Simulation summary

When Au3Pd (100) (C2/m) (4.7 Å thick layer) is calculated with EAM (force field), the surface energy is 1.0 J/m².
In the lab, NbC (Fm-3m) shows a mean surface energy of 2.35 J/m². When cubic NbC (001) (17.9 Å thick layer) is calculated with MEAM (force field), the surface energy is 2.5 J/m².
We ran DFT-PBEsol on AlCoO3 (0001) (R-3) (12.9 Å thick layer) and found that its surface energy is 1.6 J/m².
When the (11-20) surface of VGe2Sb (R3m) (5.5 Å film) is calculated with DFT-r2SCAN, the surface energy is 0.6 J/m².
We ran PET-OMat-S (machine-learned potential) on a (11-20) slab of greenockite (CdS) (6.2 Å thick layer) and found that its surface energy is 0.3 J/m².
When the (110) surface of CsRbPtCl6 (F-43m) (14.7 Å film) is calculated with DFT-PBE, the surface energy is 0.1 J/m².
We ran PBE+D3(BJ) on Cu2SrGe2 (100) (I4/mmm) (8.4 Å thick layer) (remark: doubtful: it includes the strain energy of another functional's geometry) and found that its surface energy is 1.4 J/m².
When NiPtGe2 (100) (Pmn21) (5.4 Å thick layer) is calculated with DFT-PBEsol, the surface energy is 1.5 J/m².
When NiCoFe2 (110) (P4/mmm) (7.2 Å thick layer) is calculated with EAM (force field), the surface energy is 1.8 J/m².
When the (110) surface of LiRuIn2 (Fm-3m) (4.5 Å film) is calculated with DFT-PBEsol, the surface energy is 1.0 J/m².
We ran DFT (LDA) on the (100) surface of W4BO (I-4m2) (8.7 Å film) (remark: doubtful: it includes the strain energy of another functional's geometry) and found that its surface energy is 2.5 J/m².
When rutile GeO2 (100) (P42/mnm) (8.9 Å thick layer) is calculated with DFT-PBEsol, the surface energy is 1.1 J/m².
When TiHf2C2O (110) (I4/mmm) (4.5 Å thick layer) is calculated with MACE-MPA-0 (machine-learned potential), the surface energy is 1.8 J/m².
We ran DFT-r2SCAN on ordered CdSe0.5Te0.5 (11-20) (P3m1) (9.1 Å thick layer) and found that its surface energy is 0.2 J/m².
When the (010) surface of ThReB4 (Cmmm) (14.3 Å film) is calculated with PET-MAD-S 1.6 (machine-learned potential), the surface energy is 2.5 J/m².
We ran DFT-r2SCAN on Ag2Na3Cl5 (010) (Immm) (5.5 Å thick layer) and found that its surface energy is 0.2 J/m².
When the (001) surface of pyrite-type PtBi2 (Pa-3) (3.4 Å film) is calculated with PET-OMat-S (machine-learned potential), the surface energy is 0.5 J/m².
When rock-salt YN (110) (Fm-3m) (20.8 Å thick layer) is calculated with vdW-DF-C09 (remark: doubtful: it includes the strain energy of another functional's geometry), the surface energy is 2.6 J/m².
We ran DFT (LDA) on Zn2CdMgO4 (010) (Amm2) (8.0 Å thick layer) (remark: doubtful: it includes the strain energy of another functional's geometry) and found that its surface energy is 2.4 J/m².
When CoMnB2 (100) (Pmn21) (4.5 Å thick layer) is calculated with DFT-PBE, the surface energy is 3.0 J/m².
We ran SevenNet-0 (machine-learned potential) on NbS2 (100) (P42/mnm) (9.0 Å thick layer) and found that its surface energy is 0.1 J/m².
We ran PET-OMat-S (machine-learned potential) on the (11-20) surface of θ-TaN (P-6m2) (7.3 Å film) and found that its surface energy is 2.6 J/m².
When MoWGeSi3 (010) (Amm2) (6.9 Å thick layer) is calculated with DFT-PBEsol (remark: doubtful: it includes the strain energy of another functional's geometry), the surface energy is 2.3 J/m².
We ran SevenNet-0 (machine-learned potential) on B2 AlPd (110) (Pm-3m) (12.9 Å thick layer) and found that its surface energy is 1.0 J/m².